DFT results

Task: estimate the DFT-r2SCAN result for Cd migration by the vacancy mechanism in Al (Fm-3m) (on Al's site, paired with a vacancy of Al).
Answer: local magnetic moment on Cd in the transition state 0 μB, saddle-point relaxation volume 6.4 Å^3 and minimum Cd-Al distance at the transition state 2.82 Å